Calculated properties

crystal; method; result
orthorhombic GeSe(001)/monoclinic LuNbO₄(010) stack; r2SCAN+rVV10; "W_sep 0.359 J/m^2; shortest interatomic distance across the interface 2.86 angstrom; interface dipole potential -0.371 eV"
P-3m1 CaI2(0001) on F-43m AlSb(111)B; r2SCAN+rVV10 with HSE06 band edges; "valence band lineup (film measured from the substrate) -1.33 eV; conduction band lineup (film measured from the substrate) 1.40 eV"
P63mc ZnO(11-20) on Pmc21 AlInN2(100) [wurtzite (11-20)], fit 3; r2SCAN+rVV10; "W_sep 3.60 J/m^2; shortest interatomic distance across the interface 1.85 angstrom; interface dipole potential -0.382 eV"
interface of ZnO with Mg₀.₁₂₅Cd₀.₂₅Zn₀.₆₂₅O, coherently strained to (101̄0)-oriented ZnO; HSE06 + SOC; "conduction band lineup (second layer measured from the first layer) -0.320 eV; calculated Eg(first layer) 2.47 eV; calculated Eg(second layer) 2.12 eV"